We ran TASK on r2SCAN geometries on P63mc 4H-SiC with 6.25% Se occupancy of the Si sublattice (3.0×10²¹ cm⁻³) (periodic neutral impurity centers of C_1h symmetry, pseudo-cubic site with a first shell of 4 C, pristine r2SCAN lattice vectors, non-SOC calculation) (remark: not checked against measurements; another form is close in energy, and other methods may prefer it) and found that its calculated ⟨E⟩ − E_VBM of the Se p gap level is 1.85 eV, its calculated Se p in-gap band minimum above the valence-band edge is 1.11 eV, its calculated top of the Se p level in the gap, above the valence band edge is 2.36 eV, its occupied fraction of the Se p-like level inside the energy gap is 100 % and its Se site projection of the Se p impurity level in the gap is 30 %. We ran r2SCAN on an O atom (bonded to 3 Ga; 2.49 Å from the defect) at an O vacancy holding one H (charge +1; as H on metal; the missing O was bonded to 1 In and 2 Ga; nearest metals Ga at 1.7 Å, In at 2.2 Å, Ga at 2.8 Å, Ga at 3.0 Å and Ga at 3.3 Å) in amorphous indium gallium oxide with an atomic In:Ga ratio of 1:5 (remark: such values missed their lab check; a learned potential made the glass; includes a lasting rearrangement of the glass) and found that its ¹⁷O quadrupolar coupling constant C_Q is 6.11 MHz and its EFG tensor asymmetry is 0.31. We ran PBEsol on r2SCAN geometries on Si_{C} in cubic zirconium carbide (Fm-3m) (rich limits from the elemental reference phases or the onset of spontaneous vacancy formation, neglecting secondary compound phases) (remark: not checked against measurements) and found that its solution energy of Si under Zr-rich conditions, relative to bulk Si is 1.41 eV and its solution energy of Si under C-rich conditions, relative to bulk Si is 2.37 eV. We ran binary-encounter-Bethe (BEB) theory on G0W0 levels//ωB97X-D3(BJ) on gaseous YCl (name: yttrium monochloride) (remark: not checked against measurements) and found that its Maxwellian electron-impact ionization rate coefficient at T_e = 2 eV is 2.5e-15 m³/s, its Maxwellian electron-impact ionization rate coefficient at T_e = 3 eV is 1e-14 m³/s, its Maxwellian electron-impact ionization rate coefficient at T_e = 5 eV is 3.6e-14 m³/s and its Maxwellian electron-impact ionization rate coefficient at T_e = 10 eV is 1.1e-13 m³/s. When a loss peak (mostly the O-H stretch of weakly hydrogen-bonded OH bonded to Si) in the infrared difference spectrum (after less before, reacting groups only, field normal to the surface, 20 cm-1 line width) of the step La-O-H* + Hf(NMe2)4 → La-O-Hf(NMe2)3* + HNMe2 (earlier: LaCp3 binds at O-H and loses Cp as CpH, then H2O replaces the grafted group's Cp with OH, releasing CpH (twice)) on α-cristobalite SiO2(101) with 4.9 single silanols per nm² (1.6 nm² cell) is calculated with r2SCAN+rVV10 (remark: not checked against measurements; other bonds also changed, which the equation doesn't show; the product may have lower forms), the per-cell reduction in infrared intensity I_IR, from peak height as a single-line equivalent is 14 km/mol. We ran r2SCAN on r2SCAN+rVV10 geometries on a C atom (bonded to 3 H and C) of intact adsorbed (1,3-cyclohexadiene)(methylcyclopentadienyl)iridium on bare Cu(111) (coverage 0.67 per nm²) (remark: partly dissociated, with a bond stretched by over 18%) and found that its net Bader charge of the carbon atom in the ground state is -0.01 e, its QTAIM charge of C in the presence of the core hole, including the hole's charge is -1.14 e and its core-hole-induced increase in the adsorbate's Bader electron count (overestimates CT) is 0.56. We ran rev-vdW-DF2 on the reaction Ir(cyclo[CCH2CH2CHCHCH2CH2CH])(MeCp)* → Ir(MeCp)* + cyclo[CCH2CH2CHCHCH2CH2CH]* on Ir(111) precovered with 3.7 N per nm² (1.61 nm² cell) (remark: this method missed its lab check on clean surfaces' barriers; an adsorbate's ring lies on the surface, and has nearly left its metal; DFT didn't follow the whole path) and found that its energy barrier for the surface reaction from the adsorbed initial state is 1.90 eV. When Os impurity in tetragonal molybdenum disilicide (I4/mmm) (rich limits from the elemental reference phases or the onset of spontaneous vacancy formation, neglecting secondary compound phases) is calculated with PBEsol on r2SCAN geometries (remark: the same calculation in r2SCAN missed its lab check; may not be converged with the cell's size; this route is in doubt), the equilibrium activation energy for diffusion by the Mo vacancy mechanism, relative to its most stable site (Mo-rich limit) is 9.87 eV and the equilibrium activation energy Q for diffusion via Mo vacancies in the Si-rich limit, measured from its lowest-energy site is 8.07 eV. We ran r2SCAN+rVV10//rev-vdW-DF2 on atomic Cl adsorbed on Co/Si-terminated CoSi(100) precovered with 1.9 (Cp) per nm² (slab area 1.56 × 10⁻¹⁴ cm² per cell) (remark: the same calculation in rev-vdW-DF2 missed its lab check on clean surfaces; the slab's lower magnetic state isn't used) and found that its adsorption energy (negative values indicate binding) is -3.60 eV. When a C atom (bonded to 3 H and Si; one of 3 alike) of intact adsorbed SiMe3(OMe) on bare monoclinic HfO2(-111) (coverage 0.76 per nm²) is calculated with r2SCAN on r2SCAN+rVV10 geometries, the net Bader charge of the carbon atom in the ground state is -0.70 e, the QTAIM charge of C in the presence of the core hole, including the hole's charge is -1.39 e, the core-hole-induced increase in the adsorbate's Bader electron count (overestimates CT) is 0.08 and the spread of initial-state C 1s binding-energy shifts over like sites (maximum minus minimum) is 0.59 eV. We ran ωB97M-V//ωB97X-D3(BJ) on gaseous WCl5(NMe3) (name: pentachloro(trimethylamine)tungsten) (remark: not checked against measurements) and found that its EA_v is 3.08 eV and its adiabatic electron affinity is 3.42 eV. When an O atom (neighbours Ga at 1.93 Å (which has 4 O), Zn at 1.93 Å (4 O), In at 2.10 Å (5 O), Zn at 2.34 Å (5 O); H at 2.04 Å; 1.78 Å from the defect) at an O vacancy with one H 3.7 Å away (charge -1; as H on metal; the missing O was bonded to 1 In, 1 Ga and 2 Zn; the metals nearest to the vacant site are Ga at 1.2 Å, Ga at 1.7 Å, Ga at 2.8 Å, Zn at 3.0 Å and In at 3.3 Å) in InGaZnO4 (amorphous, quench rate = 3 K/ps) is calculated with HSE06 on r2SCAN geometries (remark: such values missed their lab check; a learned potential made the glass; it may ionize in a larger cell; metals trap two of the electrons, and in HSE06 such forms are almost never as stable as charge +1), the ¹⁷O quadrupolar coupling constant C_Q is 4.17 MHz and the EFG tensor asymmetry is 0.67. We ran HISS on O_{i} in baddeleyite (zirconia) (total magnetic moment 0 μB for q = 0 and 1 μB for q = -1) (remark: a lower electronic state was found; one charge is never the lowest (negative U); one vibration describes it poorly; such values missed their lab check) and found that its HR factor, q = 0, starting at the q = -1 geometry is 80, its ħΩ (charge 0, 0/-1 configuration coordinate) is 42 meV and its ħΩ (charge -1, 0/-1 configuration coordinate) is 30 meV. We ran TASK on r2SCAN geometries on GaN in the P63mc structure containing 6.1×10²⁰ aluminum impurities per cubic centimeter on 1.39% of the gallium lattice positions (regularly spaced neutral dopants, constrained to the pristine r2SCAN cell, no SO coupling) (remark: not checked against measurements) and found that its Ω_cell × rms electron–dopant matrix element M_kk′ for k and k′ 0.40 Å⁻¹ apart at 0.65 eV from the band edge is 26 eV Å³. When Na_{C} in 4H-silicon carbide (P6_3mc) (4H, Na_C(h), off-center and interstitial-plus-vacancy-like, charge +2, 1 unpaired electron, [Na_C] = 1e20 cm⁻³, free-carrier scattering not included) is calculated with HSE06 (partly with r2SCAN force constants) + T-matrix and Boltzmann transport (remark: the same calculation in r2SCAN missed its lab check on dopants that give free carriers; the defect's scattering is probably a little low; leaves out scattering by the defect's spin or reorientation; may not be converged in the phonon mesh; from a small supercell, whose images affect the defect strongly; rough, as a distortion around the defect is nearly unstable), the in-plane (⊥ c) lattice thermal conductivity at 300 K is 142 W/m·K and the lattice thermal conductivity along the c axis at 300 K is 136 W/m·K. We ran HSE06 on r2SCAN geometries on a Zn atom (bonded to 5 O at 1.96 to 2.21 Å) in amorphous gallium zinc oxide with an atomic Ga:Zn ratio of 1:1 (melt-quench model no. 8, without defects) (remark: such values missed their lab check; a learned potential made the glass) and found that its ⁶⁷Zn quadrupole coupling constant (C_Q) is -24.5 MHz. When C on Si's site next to interstitial Cr in diamond cubic Si (Fd-3m) (net spin 5 μB at charge +1 and 4 μB at charge 0, in a metastable form at charge +1) is calculated with HSE06 (remark: the pair isn't bound at some charges; from an extrapolated curve; such values missed their lab check), the structural relaxation energy of the q = 0 state from the atomic positions of the q = +1 state is 0.85 eV and the HR factor, q = 0, starting at the q = +1 geometry is 45. When a surface Ti atom (bonded to 5 O, and to I of the adsorbate; 1.5 Å below the adsorbate-free surface's top heavy atom) beside reacted SiH2I2 (split into H2ISi (on O) and I (on Ti)) on OH-terminated anatase TiO2(001) (4.7 terminal OH nm⁻²) (adsorbate coverage of 0.78 per nm²) is calculated with r2SCAN+rVV10 (remark: the real surface's full reconstruction is left out; other products may be lower), the minimum Ti–O bond length is 1.88 Å, the max. Ti-O bond distance is 2.14 Å and the Ti–I bond length to the adsorbate is 2.70 Å. When the reaction cyclo[C(CH3)CH2CH2CHCH]* → MeCpH* + H* on Al-terminated D023-ZrAl3(110) (MeCpH: 1-methylcyclopentadiene) is calculated with rev-vdW-DF2 (remark: this method missed its lab check), the energy barrier for the surface reaction from the adsorbed initial state is 1.18 eV. We ran r2SCAN on an In atom (bonded to 4 O at 1.99 to 2.20 Å) in amorphous indium gallium oxide with an atomic In:Ga ratio of 2:1 (melt-quench model no. 5, without defects) (remark: such values missed their lab check, which had only other elements; a learned potential made the glass) and found that its C_Q (e²qQ/h) of ¹¹⁵In is -348 MHz and its EFG tensor asymmetry is 0.55. When atomic O on CO-precovered Rh(211) (9.4 CO/nm²) (slab area 1.07 × 10⁻¹⁴ cm² per cell) is calculated with r2SCAN+rVV10//rev-vdW-DF2 (remark: the same calculation in rev-vdW-DF2 missed its lab check on clean surfaces; the slab's lower magnetic state isn't used), the ΔE_form (ref. H2O(g) and H2(g)) is 0.93 eV and the change in adsorption energy relative to the clean surface (positive = weaker binding) is 0.82 eV. When an O atom (bonded to 1 In and 2 Ga at 1.82 to 2.11 Å) in amorphous indium gallium oxide with an atomic In:Ga ratio of 1:1 (melt-quench model no. 6, without defects) is calculated with HSE06 on r2SCAN geometries (remark: such values missed their lab check; a learned potential made the glass), the ¹⁷O quadrupolar coupling constant C_Q is 4.83 MHz. We ran r2SCAN ΔSCF on r2SCAN+rVV10 geometries on a surface Ga atom (bonded to 3 As, and to N of the adsorbate; 0.6 Å below the adsorbate-free surface's top heavy atom) beside intact adsorbed N2H4 on bare, unpassivated (110) In0.5Ga0.5As (adsorbate coverage of 0.69 per nm²) (remark: its lab check passed, but had no case like this; the alloy is an ordered stand-in) and found that its Ga 2p3/2 binding energy shift relative to the substrate peak is -0.03 eV, its Ga 2p3/2 core-level shift excluding final-state screening, relative to the same line of the substrate is -0.29 eV and its relaxation contribution to the Ga 2p3/2 chemical shift with respect to the substrate peak is 0.26 eV. We ran PBEsol on r2SCAN+rVV10 geometries on a freestanding (110)-oriented rutile TiO2 (P42/mnm) film 6 cation layers thick (2×1 supercell, non-passivated, 2 Ga_Ti and 1 V_O in each 38 Å² cell, dopants placed in the outermost cation layer) (remark: the same calculation in r2SCAN+rVV10 missed its lab check) and found that its segregation energy per Ga atom from the film center, negative if favored is -0.274 eV per Ga.